A native O interstitial (O_i) in δ-strontium metasilicate was studied in DD-RSH-CAM, where its (+/0) thermodynamic transition level above the valence band edge equals 2.33 eV, its (+/0) thermodynamic transition level below the conduction band edge equals 6.22 eV, its (0/−) thermodynamic transition level above the valence band edge equals 4.50 eV, its (0/−) thermodynamic transition level below the conduction band edge equals 4.06 eV, its (−/2−) thermodynamic transition level above the valence band edge equals 5.06 eV and its (−/2−) thermodynamic transition level below the conduction band edge equals 3.49 eV.

Within hybrid DFT (HSE06), a substitutional Al impurity at the Zn site (AlZn) in AZTS (space group I-4) is found to have a (+/0) thermodynamic transition level above the valence band edge of 1.61 eV and a (+/0) thermodynamic transition level below the conduction band edge of 0.03 eV.

Within r2SCAN+rVV10 with HSE06 band edges, Sc vacancy in BaSc2Te4 (space group Pnma) (site 4c at 0.06 0.25 0.39) (remark: further charges may be stable) is found to have a (+/−) thermodynamic transition level above the valence band edge of 0.13 eV, a (+/−) thermodynamic transition level below the conduction band edge of 0.91 eV, a (−/2−) thermodynamic transition level above the valence band edge of 0.27 eV, a (−/2−) thermodynamic transition level below the conduction band edge of 0.77 eV, a (2−/3−) thermodynamic transition level above the valence band edge of 0.39 eV and a (2−/3−) thermodynamic transition level below the conduction band edge of 0.65 eV.

Interstitial O in Ge(SeO3)2 (space group Pa-3) was studied in r2SCAN with HSE06 band edges, where its (2+/+) thermodynamic transition level above the valence band edge equals 0.34 eV, its (2+/+) thermodynamic transition level below the conduction band edge equals 4.75 eV, its (+/0) thermodynamic transition level above the valence band edge equals 1.45 eV, its (+/0) thermodynamic transition level below the conduction band edge equals 3.64 eV, its (0/2−) thermodynamic transition level above the valence band edge equals 3.60 eV and its (0/2−) thermodynamic transition level below the conduction band edge equals 1.50 eV.